Calculated properties

Ti2VGa [P4/mmm]; r2SCAN; absorption of a small sphere in water (400 to 700 nm) 10 μm²/μm³; absorption of a small sphere in water (700 to 1350 nm) 4.5 μm²/μm³
SnCu2Ca [P6_3/mmc, no. 194]; r2SCAN; absorption of a small sphere in water (400 to 700 nm) 24 μm²/μm³; absorption of a small sphere in water (700 to 1350 nm) 6.0 μm²/μm³
NdCoSi [P4/nmm]; r2SCAN; absorption of a small sphere in water (400 to 700 nm) 16 μm²/μm³; absorption of a small sphere in water (700 to 1350 nm) 6.0 μm²/μm³
AuLa2Si [P2_1/m, no. 11]; r2SCAN; absorption of a small sphere in water (400 to 700 nm) 19 μm²/μm³; absorption of a small sphere in water (700 to 1350 nm) 5.8 μm²/μm³
Al4Au3PdSr2 [P-4m2, no. 115]; r2SCAN; absorption of a small sphere in water (400 to 700 nm) 25 μm²/μm³; absorption of a small sphere in water (700 to 1350 nm) 4.7 μm²/μm³
ZnIr2B [Cmcm, no. 63]; r2SCAN; absorption of a small sphere in water (400 to 700 nm) 14 μm²/μm³; absorption of a small sphere in water (700 to 1350 nm) 8.0 μm²/μm³
NiSc2Ge2 [P4/mbm, no. 127]; r2SCAN; absorption of a small sphere in water (400 to 700 nm) 13 μm²/μm³; absorption of a small sphere in water (700 to 1350 nm) 5.3 μm²/μm³
Ba3MgZn [Cmcm]; r2SCAN; absorption of a small sphere in water (400 to 700 nm) 37 μm²/μm³; absorption of a small sphere in water (700 to 1350 nm) 8.5 μm²/μm³